First-principles data

Calculations on I-doped In$_2$O$_3$ (Ia-3, 4.17% of O sites substituted, 1.9×10²¹ cm⁻³) (periodic array of neutral dopants, at the undoped r2SCAN lattice, no spin-orbit coupling) with LAK on r²SCAN geometries (remark: the same calculation in HSE06 missed its lab check) yield a theoretical change in the band gap (undoped host with as many electrons in jellium) of -0.014 eV, a rise of the absorption edge (undoped host with as many electrons in jellium) of 1.671 eV, an optical effective mass (undoped host with as many electrons in jellium) of 0.462 m_e and a unscreened plasma energy (undoped host with as many electrons in jellium) of 2.39 eV.
Calculations on GaAlAs$_2$:S (P-4m2, [S] = 3.4×10²⁰ cm⁻³, 1.56% of As sites) (ordered alloy, periodic array of neutral dopants, at the undoped r2SCAN lattice, no spin-orbit coupling) with LAK on r²SCAN geometries (remark: the same calculation in HSE06 missed its lab check) yield a theoretical change in the band gap (undoped host with as many electrons in jellium) of -0.002 eV.
With TASK on r²SCAN geometries, we obtain for crystalline ZnSe (F-43m) containing 6.25 Cl_Se impurities per hundred Se sites (1.4×10²¹ cm⁻³) (periodic array of neutral dopants, at the undoped r2SCAN lattice, no spin-orbit coupling) (remark: the same calculation in HSE06 missed its lab check) a theoretical change in the band gap (undoped host with as many electrons in jellium) of -0.075 eV.
With TASK on r²SCAN geometries, we obtain for Si$_3$Ge:Sb (P-4m2, [Sb] = 1.9×10²⁰ cm⁻³, 0.521% of Si sites) (ordered alloy, periodic array of neutral dopants, site beside 2 Si and 2 Ge, at the undoped r2SCAN lattice, site symmetry mm2, no spin-orbit coupling) (remark: the same calculation in HSE06 missed its lab check; another form is close in energy, and other methods may prefer it) a theoretical change in the band gap (undoped host with as many electrons in jellium) of -0.008 eV.
With HSE06 on r²SCAN+rVV10 geometries, we obtain for 2H-MoSe2 (P63/mmc) with P on 2.08% of the Se sites (6.7×10²⁰ cm⁻³) (bulk layered crystal, periodic array of neutral dopants, at the undoped r2SCAN+rVV10 lattice, no spin-orbit coupling) (remark: this method missed its lab check) a theoretical change in the band gap (undoped host with as many holes in jellium) of -0.033 eV.
With DFT (r2SCAN), we obtain for Zn-site-doped ZnO (P63mc, [Bi]/([Bi]+[Zn]) = 6.25%, N_Bi = 2.6×10²¹ cm⁻³) (periodic array of neutral dopants, at the undoped r2SCAN lattice, no spin-orbit coupling) (remark: the same calculation in HSE06 missed its lab check) a theoretical change in the band gap (undoped host with as many electrons in jellium) of -0.057 eV, a rise of the absorption edge (undoped host with as many electrons in jellium) of 1.958 eV, an optical effective mass (undoped host with as many electrons in jellium) of 0.583 m_e and a unscreened plasma energy (undoped host with as many electrons in jellium) of 2.50 eV.
With TASK on r²SCAN geometries, we obtain for Ge (Fd-3m) doped with 1.56 at.% substitutional Mg (6.8×10²⁰ cm⁻³) (periodic array of neutral dopants, at the undoped r2SCAN lattice, no spin-orbit coupling, conduction band edge taken at L) (remark: the same calculation in HSE06 missed its lab check; the band edge that is followed isn't the host's outermost in this method) a theoretical change in the band gap (undoped host with as many holes in jellium) of 0.017 eV.
With HSE06 on r²SCAN geometries, we obtain for InAlP$_2$:Cd (P-4m2, 12.5% of In sites, [Cd] = 1.4×10²¹ cm⁻³) (ordered alloy, periodic array of neutral dopants, at the undoped r2SCAN lattice, no spin-orbit coupling) (remark: this method missed its lab check) a theoretical change in the band gap (undoped host with as many holes in jellium) of 0.011 eV, an optical effective mass (undoped host with as many holes in jellium) of 0.664 m_e and a unscreened plasma energy (undoped host with as many holes in jellium) of 1.68 eV.
Calculations on ZnO (space group P63mc) with 1.39% Lu occupancy of the Zn sites (5.9×10²⁰ Lu atoms per cm³) (periodic array of neutral dopants, at the undoped r2SCAN lattice, no spin-orbit coupling) with DFT (r2SCAN) (remark: the same calculation in HSE06 missed its lab check) yield a theoretical change in the band gap (undoped host with as many electrons in jellium) of -0.012 eV, a rise of the absorption edge (undoped host with as many electrons in jellium) of 0.947 eV, an optical effective mass (undoped host with as many electrons in jellium) of 0.395 m_e and a unscreened plasma energy (undoped host with as many electrons in jellium) of 1.43 eV.
Calculations on SiGe (F-43m) with Cd on 6.25% of the Ge sites (1.5×10²¹ cm⁻³) (ordered alloy, periodic array of neutral dopants, at the undoped r2SCAN lattice, no spin-orbit coupling) with LAK on r²SCAN geometries (remark: the same calculation in HSE06 missed its lab check) yield a theoretical change in the band gap (undoped host with as many holes in jellium) of 0.059 eV, an optical effective mass (undoped host with as many holes in jellium) of 0.410 m_e and a unscreened plasma energy (undoped host with as many holes in jellium) of 3.14 eV.
With LAK on r²SCAN geometries, we obtain for CdTe (F-43m) with Cl on 6.25% of the Te sites (9.0×10²⁰ cm⁻³) (periodic array of neutral dopants, at the undoped r2SCAN+rVV10 lattice, no spin-orbit coupling) (remark: the same calculation in HSE06 missed its lab check) a theoretical change in the band gap (undoped host with as many electrons in jellium) of -0.008 eV.
With LAK on r²SCAN geometries, we obtain for F-doped MgZnO$_2$ (Pmc2₁) with 1.56% of the O sites replaced by F (6.6×10²⁰ cm⁻³) (ordered alloy, periodic array of neutral dopants, site beside 2 Mg and 2 Zn, at the undoped r2SCAN lattice, site symmetry m, no spin-orbit coupling) (remark: the same calculation in HSE06 missed its lab check; another form is close in energy, and other methods may prefer it) a theoretical change in the band gap (undoped host with as many electrons in jellium) of -0.004 eV, a rise of the absorption edge (undoped host with as many electrons in jellium) of 0.742 eV, an optical effective mass (undoped host with as many electrons in jellium) of 0.440 m_e and a unscreened plasma energy (undoped host with as many electrons in jellium) of 1.44 eV.
With DFT (r2SCAN), we obtain for crystalline ZnSe (F-43m) containing 6.25 N_Se impurities per hundred Se sites (1.4×10²¹ cm⁻³) (periodic array of neutral dopants, at the undoped r2SCAN lattice, no spin-orbit coupling) (remark: the same calculation in HSE06 missed its lab check) a theoretical change in the band gap (undoped host with as many holes in jellium) of 0.037 eV, a rise of the absorption edge (undoped host with as many holes in jellium) of 0.463 eV, an optical effective mass (undoped host with as many holes in jellium) of 0.724 m_e and a unscreened plasma energy (undoped host with as many holes in jellium) of 1.62 eV.
Calculations on bromine-doped CdTe (F-43m) with a dopant concentration of 9.0×10²⁰ atoms/cm³ (6.25% of the tellurium replaced) (periodic array of neutral dopants, at the undoped r2SCAN+rVV10 lattice, no spin-orbit coupling) with DFT (r2SCAN) (remark: the same calculation in HSE06 missed its lab check) yield a theoretical change in the band gap (undoped host with as many electrons in jellium) of -0.020 eV.
Calculations on carbon-doped AlP (F-43m) with a dopant concentration of 7.6×10²⁰ atoms/cm³ (3.12% of the phosphorus replaced) (periodic array of neutral dopants, at the undoped r2SCAN lattice, no spin-orbit coupling) with LAK on r²SCAN geometries (remark: the same calculation in HSE06 missed its lab check) yield a theoretical change in the band gap (undoped host with as many holes in jellium) of 0.025 eV, an optical effective mass (undoped host with as many holes in jellium) of 0.674 m_e and a unscreened plasma energy (undoped host with as many holes in jellium) of 1.25 eV.
Calculations on WSe$_2$ (2H polytype, P63/mmc) containing 6.7×10²⁰ Sb atoms per cm³ on 2.08% of its Se lattice sites (bulk layered crystal, periodic array of neutral dopants, at the undoped r2SCAN+rVV10 lattice, no spin-orbit coupling) with TASK on r²SCAN+rVV10 geometries (remark: the same calculation in HSE06 missed its lab check) yield a theoretical change in the band gap (undoped host with as many holes in jellium) of 0.004 eV.
With TASK on r²SCAN+rVV10 geometries, we obtain for γ-InSe (R3m) with Cl on 2% of the Se sites (3.4×10²⁰ cm⁻³) (bulk layered crystal, periodic array of neutral dopants, site beside 3 In (in its layer's upper half, along z), at the undoped r2SCAN+rVV10 lattice, no spin-orbit coupling) (remark: the same calculation in HSE06 missed its lab check) a theoretical change in the band gap (undoped host with as many electrons in jellium) of -0.012 eV.
Calculations on InSb (F-43m) with Mg on 6.25% of the In sites (9.0×10²⁰ cm⁻³) (periodic array of neutral dopants, at the undoped r2SCAN+rVV10 lattice, no spin-orbit coupling) with DFT (r2SCAN) (remark: the same calculation in HSE06 missed its lab check) yield a theoretical change in the band gap (undoped host with as many holes in jellium) of 0.008 eV, a rise of the absorption edge (undoped host with as many holes in jellium) of 0.621 eV, an optical effective mass (undoped host with as many holes in jellium) of 0.404 m_e and a unscreened plasma energy (undoped host with as many holes in jellium) of 1.75 eV.
Calculations on crystalline AlSb (F-43m) containing 6.25 Cd_Al impurities per hundred Al sites (1.1×10²¹ cm⁻³) (periodic array of neutral dopants, at the undoped r2SCAN+rVV10 lattice, no spin-orbit coupling) with DFT (r2SCAN) (remark: the same calculation in HSE06 missed its lab check) yield a theoretical change in the band gap (undoped host with as many holes in jellium) of 0.034 eV, an optical effective mass (undoped host with as many holes in jellium) of 0.446 m_e and a unscreened plasma energy (undoped host with as many holes in jellium) of 1.82 eV.
Calculations on ZnO (space group P63mc) with 1.39% Sc occupancy of the Zn sites (5.9×10²⁰ Sc atoms per cm³) (periodic array of neutral dopants, at the undoped r2SCAN lattice, no spin-orbit coupling) with LAK on r²SCAN geometries (remark: the same calculation in HSE06 missed its lab check) yield a theoretical change in the band gap (undoped host with as many electrons in jellium) of -0.004 eV, a rise of the absorption edge (undoped host with as many electrons in jellium) of 0.920 eV, an optical effective mass (undoped host with as many electrons in jellium) of 0.398 m_e and a unscreened plasma energy (undoped host with as many electrons in jellium) of 1.43 eV.
With TASK on r²SCAN geometries, we obtain for GaAlAs$_2$:Cd (P-4m2, 12.5% of Al sites, [Cd] = 1.4×10²¹ cm⁻³) (ordered alloy, periodic array of neutral dopants, at the undoped r2SCAN lattice, no spin-orbit coupling) (remark: the same calculation in HSE06 missed its lab check) a theoretical change in the band gap (undoped host with as many holes in jellium) of 0.029 eV, an optical effective mass (undoped host with as many holes in jellium) of 0.507 m_e and a unscreened plasma energy (undoped host with as many holes in jellium) of 1.93 eV.
Calculations on Si3Ge (P-4m2) with Zn on 2.08% of the Si sites (7.5×10²⁰ cm⁻³) (ordered alloy, periodic array of neutral dopants, site beside 2 Si and 2 Ge, at the undoped r2SCAN lattice, site symmetry mm2, no spin-orbit coupling) with TASK on r²SCAN geometries (remark: the same calculation in HSE06 missed its lab check; another form is close in energy, and other methods may prefer it) yield a theoretical change in the band gap (undoped host with as many holes in jellium) of 0.034 eV, an optical effective mass (undoped host with as many holes in jellium) of 0.346 m_e and a unscreened plasma energy (undoped host with as many holes in jellium) of 2.45 eV.
With LAK on r²SCAN geometries, we obtain for magnesium-doped AlP (F-43m) with a dopant concentration of 3.8×10²⁰ atoms/cm³ (1.56% of the aluminum replaced) (periodic array of neutral dopants, at the undoped r2SCAN lattice, no spin-orbit coupling) (remark: the same calculation in HSE06 missed its lab check) a theoretical change in the band gap (undoped host with as many holes in jellium) of 0.013 eV, an optical effective mass (undoped host with as many holes in jellium) of 0.661 m_e and a unscreened plasma energy (undoped host with as many holes in jellium) of 0.890 eV.
Calculations on InAlP$_2$:Zn (P-4m2, [Zn] = 3.4×10²⁰ cm⁻³, 3.12% of In sites) (ordered alloy, periodic array of neutral dopants, at the undoped r2SCAN lattice, no spin-orbit coupling) with LAK on r²SCAN geometries (remark: the same calculation in HSE06 missed its lab check) yield a theoretical change in the band gap (undoped host with as many holes in jellium) of 0.013 eV, an optical effective mass (undoped host with as many holes in jellium) of 0.637 m_e and a unscreened plasma energy (undoped host with as many holes in jellium) of 0.858 eV.
Calculations on substitutionally Si-doped Zn$_2$SnO$_4$ (P$_{4122}$) (6.25% of Zn sites, 1.5×10²¹ cm⁻³) (periodic array of neutral dopants, site beside 4 O, at the undoped r2SCAN lattice, site symmetry 2, no spin-orbit coupling) with HSE06 on r²SCAN geometries (remark: this method missed its lab check; another form is close in energy, and other methods may prefer it) yield a theoretical change in the band gap (undoped host with as many electrons in jellium) of -0.282 eV, a rise of the absorption edge (undoped host with as many electrons in jellium) of 1.789 eV, an optical effective mass (undoped host with as many electrons in jellium) of 0.537 m_e and a unscreened plasma energy (undoped host with as many electrons in jellium) of 2.82 eV.
With LAK on r²SCAN geometries, we obtain for MgZnO2 (Pmc21) with Ga on 3.12% of the Zn sites (6.6×10²⁰ cm⁻³) (ordered alloy, periodic array of neutral dopants, at the undoped r2SCAN lattice, no spin-orbit coupling) (remark: the same calculation in HSE06 missed its lab check) a theoretical change in the band gap (undoped host with as many electrons in jellium) of -0.004 eV, a rise of the absorption edge (undoped host with as many electrons in jellium) of 0.742 eV, an optical effective mass (undoped host with as many electrons in jellium) of 0.440 m_e and a unscreened plasma energy (undoped host with as many electrons in jellium) of 1.44 eV.
With LAK on r²SCAN geometries, we obtain for InAs (F-43m) with Mn on 3.12% of the In sites (5.6×10²⁰ cm⁻³) (periodic array of neutral dopants, at the undoped r2SCAN+rVV10 lattice, no spin-orbit coupling) (remark: the same calculation in HSE06 missed its lab check) a theoretical change in the band gap (undoped host with as many holes in jellium) of 0.004 eV, a rise of the absorption edge (undoped host with as many holes in jellium) of 0.357 eV, an optical effective mass (undoped host with as many holes in jellium) of 0.492 m_e and a unscreened plasma energy (undoped host with as many holes in jellium) of 1.25 eV.
With TASK on r²SCAN geometries, we obtain for carbon-doped AlAs (F-43m) with a dopant concentration of 3.4×10²⁰ atoms/cm³ (1.56% of the arsenic replaced) (periodic array of neutral dopants, at the undoped r2SCAN lattice, no spin-orbit coupling) (remark: the same calculation in HSE06 missed its lab check) a theoretical change in the band gap (undoped host with as many holes in jellium) of 0.014 eV, an optical effective mass (undoped host with as many holes in jellium) of 0.540 m_e and a unscreened plasma energy (undoped host with as many holes in jellium) of 0.934 eV.
Calculations on MoS$_2$ (2H polytype, P63/mmc) containing 5.8×10²⁰ Nb atoms per cm³ on 3.12% of its Mo lattice sites (bulk layered crystal, periodic array of neutral dopants, at the undoped r2SCAN+rVV10 lattice, no spin-orbit coupling) with LAK on r²SCAN+rVV10 geometries (remark: the same calculation in HSE06 missed its lab check) yield a theoretical change in the band gap (undoped host with as many holes in jellium) of 0.003 eV, an optical effective mass (undoped host with as many holes in jellium) of 0.838 m_e and a unscreened plasma energy (undoped host with as many holes in jellium) of 0.974 eV.
Calculations on Zn-site-doped ZnO (P63mc, [Hf]/([Hf]+[Zn]) = 6.25%, N_Hf = 2.6×10²¹ cm⁻³) (periodic array of neutral dopants, at the undoped r2SCAN lattice, site symmetry 3m, no spin-orbit coupling) with LAK on r²SCAN geometries (remark: the same calculation in HSE06 missed its lab check; another form is close in energy, and other methods may prefer it) yield a theoretical change in the band gap (undoped host with as many electrons in jellium) of -0.065 eV, a rise of the absorption edge (undoped host with as many electrons in jellium) of 2.681 eV, an optical effective mass (undoped host with as many electrons in jellium) of 0.695 m_e and a unscreened plasma energy (undoped host with as many electrons in jellium) of 3.24 eV.
Calculations on crystalline SiGe (F-43m) containing 6.25 Be_Si impurities per hundred Si sites (1.5×10²¹ cm⁻³) (ordered alloy, periodic array of neutral dopants, at the undoped r2SCAN lattice, no spin-orbit coupling) with DFT (r2SCAN) (remark: the same calculation in HSE06 missed its lab check) yield a theoretical change in the band gap (undoped host with as many holes in jellium) of 0.064 eV, an optical effective mass (undoped host with as many holes in jellium) of 0.394 m_e and a unscreened plasma energy (undoped host with as many holes in jellium) of 3.20 eV.
With LAK on r²SCAN+rVV10 geometries, we obtain for the 2H polytype of WS$_2$ (P63/mmc) with iodine replacing 6.25% of the sulfur (2.3×10²¹ dopant atoms per cm³) (bulk layered crystal, periodic array of neutral dopants, at the undoped r2SCAN+rVV10 lattice, no spin-orbit coupling) (remark: the same calculation in HSE06 missed its lab check) a theoretical change in the band gap (undoped host with as many electrons in jellium) of -0.001 eV.